First-principles data

Task: estimate the DFT-r2SCAN result for the La-Co-Sn compound LaCoSn (space group Pnma, No. 62).
Answer: ρ 7.56 g/cm3, formation energy ΔEcp relative to the most competing phases 143 meV per atom, crystal binding energy relative to isolated atoms 4.44 eV per atom and total density of states (TDOS) at EF 0.44 per eV per atom

Task: estimate the r²SCAN+rVV10 result for the lithium copper niobium selenide LiCu2NbSe4 (space group I-4, No. 82).
Answer: ρ 5.06 g/cm3, formation energy ΔEcp relative to the most competing phases 130 meV per atom and crystal binding energy relative to isolated atoms 4.08 eV per atom

Task: estimate the DFT-PBE result for the rubidium iron chloride RbFeCl3 (space group Amm2, No. 38).
Answer: ρ 3.09 g/cm3, formation energy ΔEcp relative to the most competing phases 5 meV per atom and crystal binding energy relative to isolated atoms 3.29 eV per atom

Q: What does r²SCAN+U give for BaMoSi2O6 (space group I4/m, No. 87)?
A: The ρ is 4.24 g/cm3 and the formation energy ΔEcp relative to the most competing phases is 48 meV per atom.

Task: estimate the DFT-r2SCAN result for Mg2H3(BH4) (space group C2, No. 5).
Answer: ρ 0.88 g/cm3, formation energy ΔEcp relative to the most competing phases 51 meV per atom and crystal binding energy relative to isolated atoms 2.80 eV per atom

Task: estimate the DFT-r2SCAN result for the Lu-Rh-In compound Lu2Rh14In3 (space group R-3m, No. 166).
Answer: ρ 11.31 g/cm3, formation energy ΔEcp relative to the most competing phases 238 meV per atom, crystal binding energy relative to isolated atoms 5.03 eV per atom and total density of states (TDOS) at EF 1.16 per eV per atom

Q: What does DFT-PBE give for the Sm-Ir-Ga compound Sm3Ir4Ga4 (space group Immm, No. 71)?
A: The ρ is 11.67 g/cm3 and the total density of states (TDOS) at EF is 0.67 per eV per atom.

Task: estimate the r²SCAN+rVV10 result for the lanthanum molybdenum nitride LaMoN3 (space group Pna21, No. 33).
Answer: ρ 7.09 g/cm3 and crystal binding energy relative to isolated atoms 6.09 eV per atom

Q: What does r²SCAN+rVV10 give for CsZn2PS (space group I4mm)?
A: The ρ is 4.62 g/cm3, the formation energy ΔEcp relative to the most competing phases is -8 meV per atom and the crystal binding energy relative to isolated atoms is 2.95 eV per atom.

Q: What does DFT-r2SCAN give for MnIr2 (space group Pnma)?
A: The ρ is 17.58 g/cm3, the formation energy ΔEcp relative to the most competing phases is 79 meV per atom, the crystal binding energy relative to isolated atoms is 6.07 eV per atom and the total density of states (TDOS) at EF is 0.72 per eV per atom.

Q: What does DFT-r2SCAN give for NaInSn (space group R-3)?
A: The ρ is 4.62 g/cm3, the formation energy ΔEcp relative to the most competing phases is 119 meV per atom, the crystal binding energy relative to isolated atoms is 2.35 eV per atom and the total density of states (TDOS) at EF is 0.29 per eV per atom.

Task: estimate the DFT-r2SCAN result for the tungsten rhenium boride WReB2 (space group Amm2, No. 38).
Answer: ρ 16.00 g/cm3, formation energy ΔEcp relative to the most competing phases 161 meV per atom, crystal binding energy relative to isolated atoms 7.19 eV per atom and total density of states (TDOS) at EF 0.39 per eV per atom